Task: estimate the r2SCAN+D4 result for rhombohedral Cd3 Mg2 S5 (11-20) (R-3m, no. 166) (thickness t = 3.8 Å).
Answer: electron affinity 3.95 eV

Q: What does GGA-PBEsol give for Fe(Ni) in cubic Ni1 Pt7 (Fm-3m, no. 225) (1 out of 4) (remark: doubtful)?
A: The substitution energy is -0.70 eV.

Task: estimate the HSE06 result for a nanosheet of triclinic Bi1 Ga1 Sb2 Te6 (P1, no. 1) (2L).
Answer: theoretical smallest direct gap 1.063 eV

Task: estimate the r²SCAN result for tetragonal Mg1 Pt2 Ta1 (110) (P4/mmm, no. 123) (thickness t = 10.1 Å).
Answer: work function 4.51 eV

Task: estimate the r²SCAN result for tetragonal In1 Nb2 Ru3 (P4/mmm, no. 123).
Answer: density of states within about 0.4 eV of the Fermi level 0.871 states/eV per atom

Task: estimate the N12 result for monoclinic Hg2 Mg1 Se3 (Cm, no. 8).
Answer: volume 28.2 Å³/atom

Q: What does GGA-PBEsol give for trigonal Na4 S3 Se1 (P3m1, no. 156) (remark: doubtful)?
A: The hole mass (harmonic mean over directions) is 0.769 m_e.

Q: What does HSE06 give for the (100) surface of Mg2LaZn2 (I4/mmm) (8.6 Å film)?
A: The theoretical band gap is 0.00 eV.

Task: estimate the GGA-PBEsol result for Pb(Ag) in orthorhombic Ag1 Pt1 (Pmmn, no. 59) (1 out of 16).
Answer: substitution energy 0.27 eV

Task: estimate the r2SCAN+SOC result for tetragonal Pd3 Pt1 (100) (I4/mmm, no. 139) (thickness t = 7.8 Å).
Answer: theoretical band gap 0.00 eV

Q: What does GGA-PBEsol give for tetragonal Mo1 Ta4 W5 (P4/mmm, no. 123)?
A: The lowest optical phonon at the zone centre (negative if imaginary) is 48.49 cm⁻¹.

Task: estimate the HSE06+D3(BJ) result for Rh(W) in 2H-WSe2 (1 out of 8).
Answer: substitution energy 2.54 eV

Task: estimate the rev-vdW-DF2 result for orthorhombic Cs2 Li1 Sb1 (010) (Cmcm, no. 63) (thickness t = 17.5 Å).
Answer: electron affinity 2.21 eV

Q: What does GGA-PBEsol give for a neutral Sb vacancy (next to 10 Hf) in Hf10PtSb5 (C2) (32-atom cell)?
A: The density of states within about 0.4 eV of the Fermi level is 0.766 states/eV per atom.

Task: estimate the PBEsol+DMFT result for As(Co) in L21 Co2MnGa (1 out of 16).
Answer: largest lasting moment of a d shell in the paramagnet 3.276 μB and largest instantaneous moment of a d shell 3.488 μB

Q: What does HSE06 give for Cd(Al) in orthorhombic Al1 Cu1 S1 Te1 (I212121, no. 24) (1 out of 8) (remark: doubtful: it includes the strain energy of another functional's geometry)?
A: The substitution energy is 1.38 eV.

Task: estimate the OFR2 result for orthorhombic Ag1 Pb8 Pd1 (C222, no. 21).
Answer: density of states within about 0.4 eV of the Fermi level 0.480 states/eV per atom

Task: estimate the r2SCAN+D3(BJ) result for orthorhombic As1 Sr1 (100) (Immm, no. 71) (thickness t = 13.7 Å).
Answer: surface energy 0.82 J/m2

Task: estimate the r²SCAN result for the (100) surface of TaWMo (Fmm2) (7.9 Å film).
Answer: surface energy 3.71 J/m2

Task: estimate the PET-OMat-S (machine-learned potential) result for tetragonal H4 Ni1 Rb2 (100) (I4/mmm, no. 139) (thickness t = 5.9 Å).
Answer: surface energy 0.18 J/m2

Task: estimate the r2SCAN+SOC result for orthorhombic Mo1 Ta3 W2 (Cmmm, no. 65).
Answer: density of states within about 0.4 eV of the Fermi level 0.758 states/eV per atom

Task: estimate the GGA-PBEsol result for Zn substituting for Co (4-fold site) in Ti4Co7Ge6 (Im-3m) (1 in 14).
Answer: density of states within about 0.4 eV of the Fermi level 0.746 states/eV per atom

Q: What does r2SCAN+SOC give for BaRh2Zn (R3m)?
A: The formation energy is -0.32 eV/atom.

Task: estimate the r²SCAN result for the (101) surface of Ir3Co4 (I4/mmm) (7.9 Å film).
Answer: surface energy 2.57 J/m2

Task: estimate the HSE06 result for monoclinic As5 Br1 W3 (Cm, no. 8) (two solute atoms far from each other).
Answer: density of states within about 0.4 eV of the Fermi level 0.366 states/eV per atom

Task: estimate the GGA-PBEsol result for tetragonal Cr1 Pt5 (P4/mmm, no. 123).
Answer: volume 14.4 Å³/atom

Task: estimate the HSE06 result for V4MoIr5 (P4/mmm).
Answer: theoretical band gap 0.00 eV

Q: What does r²SCAN give for Mg3Y4Ir (P4/mmm)?
A: The lattice constant a is 3.595 Å and the lattice constant c is 15.83 Å.

Task: estimate the GGA-PBEsol result for monoclinic Ge1 Sc2 Si1 (Pm, no. 6).
Answer: theoretical band gap 0.00 eV

Task: estimate the r²SCAN result for tetragonal Ba4 Ge1 Mg4 Pb3 (I4mm, no. 107).
Answer: density of states within about 0.4 eV of the Fermi level 0.157 states/eV per atom, shear modulus (Hill average) 21.76 GPa, Young's modulus (Hill average) 53.01 GPa, energy of mixing from BaMgPb and BaMgGe in the P4/nmm structure 11.90 meV/atom, Poisson's ratio (Hill average) 0.218 and longitudinal speed of sound in a polycrystal 3.271 km/s

Q: What does GGA-PBEsol give for a neutral Ga vacancy (site 2 of 3) in Sr2Au3Ga4Bi (P-4m2) (30-atom cell, from the pure elements) (remark: doubtful: it relaxed to a cell whose proportions differ from the given one's by over 8%)?
A: The formation energy is 1.41 eV.

Task: estimate the LDA result for Nb2Ru (I4/mmm) (remark: doubtful: it includes the strain energy of another functional's geometry).
Answer: formation energy -0.14 eV/atom